## wurtzite AlN (P63mc), Ti on Al's site next to Zn on Al's site, charge -1, spin 1/2, about Cs symmetry, nucleus: N with 3 Al at 1.87 Å and 1 Ti at 2.10 Å, 2.1 Å from the atom with the most spin
DFT-HSE06 results
p-orbital spin population in the atom's PAW sphere: 0.002 electrons

## otherwise H-covered Si(001)-2×1, with its top layer of Ge, band of the antisymmetric Si-H stretch of SiH2 bonded to two Ge (one mode per cell) at the reacting site before the step SiH2* → Si* + H2(g) (bridging the two atoms of one dimer (Ge and Ge)), 2.4 nm² cell
DFT-PBEsol results
avg. bond length (stretching bonds): 1.499 Å

## [Sr(C4H5O6)(H2O)7]⁺(aq), dodecahedral, singlet, ligand bound by 1 carboxyl O, protonated at alcohol O ×2 and carboxyl O; ligand, in any protonation state: L-tartrate
B3LYP-D4/C-PCM with no outer waters results
O–H bond length of the H with the most positive partial charge: 0.970 Å
zero-point energy correction: 700.9 kJ/mol
strontium coordination number (CN): 8

## 2H-MoTe2 (P63/mmc), Li on Mo's site
DFT-HSE06 results
emission linewidth at 300 K for electron capture by the 0 charge state: 0.17 eV

## a-GaZnO (Ga:Zn = 1:2), Ga atom (bonded to 4 O; 3.93 Å from the defect) at an O vacancy holding two H (charge +2; as one H on metal and a hydroxyl; the missing O was bonded to 1 Ga and 3 Zn; nearest metals Ga at 1.7 Å, Zn at 2.3 Å, Zn at 2.8 Å, Zn at 3.0 Å and Zn at 3.4 Å)
HSE06 on r2SCAN geometries results
remark: such values missed their lab check; a learned potential made the glass
C_Q (e²qQ/h) of ⁷¹Ga: 15.8 MHz

## Ta2N (P-31m), Br trapped at a vacancy of N, the lowest of the inequivalent N sites, Br next to 6 Ta and 3 N, including the vacancy's formation, Br taken from Br2 gas, removed N referred to the pure element
r2SCAN+rVV10 on rescaled r2SCAN geometries results
remark: not checked against measurements
solution energy E_sol excluding zero-point energy: 8.64 eV
dissolution energy with r2SCAN zero-point correction: 8.67 eV

## Al(CH3)ClI* → Al(CH3)I* + Cl* over the clean Al-terminated D023-ZrAl3(110) surface
RPBE//rev-vdW-DF2 results
remark: this method puts whole depositions too far uphill
surface reaction energy ΔE, each adsorbate in its own cell: -0.10 eV

## reduced-density amorphous InGaZnO4 (ρ = 5.24 g cm⁻³), O atom (neighbours Ga at 1.93 Å (which has 5 O), Ga at 1.97 Å (4 O), Zn at 2.05 Å (5 O), In at 2.19 Å (5 O)), defect-free, quenched sample 1, 1 eV broadening, energy scale calibrated to ZnO's measured peak
r2SCAN with half a core hole results
remark: such values missed their lab check; a learned potential made the glass
O K-edge onset energy (σ = 0.25 Mb): 532.44 eV
centre of gravity of the oxygen K-edge X-ray absorption spectrum over 528–548 eV: 539.37 eV
location of the 1st of 2 maxima in the O K-edge absorption cross-section: 533.9 eV
energy of the 2nd of 2 maxima in the oxygen K-edge X-ray absorption spectrum: 540.1 eV